Simulation summary

Q: What does CCSD(T)//ωB97X-D3(BJ) give for the gas-phase dissociative ionization e⁻ + Mo(NtBu)Me → Mo(NtBu) + CH3⁺ + 2 e⁻ (remark: not checked against measurements; some of this molecule's thresholds have a large triples correction; a ground state's spin is unsure; spin-contaminated)?
A: The E_th (thermochemical, 0 K) is 12.56 eV.

Q: What does PBE0-D3(BJ)//ωB97X-D3(BJ) give for the gas-phase dissociative electron attachment e⁻ + Ru(vtms)(CO)4 → Ru(CO)4⁻ + SiMe3(vinyl) (vtms: vinyltrimethylsilane) (remark: not checked against measurements)?
A: The E_th (thermochemical, 0 K) is -0.64 eV.

Q: What does CCSD(T)//ωB97X-D3(BJ) give for the gas-phase dissociative ionization e⁻ + Ni(CO)(PMe3) → Ni(PMe3) + CO⁺ + 2 e⁻ (remark: not checked against measurements; some of this molecule's thresholds have a large triples correction; a ground state's spin is unsure)?
A: The E_th (thermochemical, 0 K) is 16.27 eV.

Q: What does B2GP-PLYP-D3(BJ)//ωB97X-D3(BJ) give for the gas-phase ion-pair channel Nb(tert-butyl)Cl4 + e⁻ → NbCl4⁻ + tert-butyl cation + e⁻ (remark: not checked against measurements)?
A: The E_th (thermochemical, 0 K) is 5.61 eV.

Q: What does PBE0-D3(BJ)//ωB97X-D3(BJ) give for BCl(NC4H8)⁻ formation by electron attachment to gas-phase BCl2(NC4H8) with loss of a neutral chlorine atom (ligand: pyrrolidino) (remark: not checked against measurements)?
A: The E_th (thermochemical, 0 K) is 4.76 eV.

Q: What does CCSD(T)//ωB97X-D3(BJ) give for the gas-phase dissociative ionization e⁻ + MoCl3(OEt) → MoCl3⁺ + OEt + 2 e⁻ (remark: not checked against measurements; a structure keeps a stray imaginary mode)?
A: The E_th (thermochemical, 0 K) is 12.37 eV.

Task: estimate the r2SCAN-D4//ωB97X-D3(BJ) result for the gas-phase ion-pair formation e⁻ + Nb(iPr)F4 → Nb(iPr)F3⁺ + F⁻ + e⁻ (remark: not checked against measurements).
Answer: E_th (thermochemical, 0 K) 9.22 eV

Q: What does r2SCAN-D4//ωB97X-D3(BJ) give for the gas-phase dissociative electron attachment e⁻ + Mg(EtCp)(NH2) → Mg(NH2)⁻ + EtCp (remark: not checked against measurements)?
A: The E_th (thermochemical, 0 K) is 2.39 eV.